DFT results

InMe3 adsorbed on bare Re(0001) (coverage 0.95 per nm², reacted: split into InCH3 (on Re) and 2 × CH3 (on Re), 2 In-C bonds opened) was studied in rev-vdW-DF2, where its shortest bond from adsorbate In to surface Re equals 2.83 Å.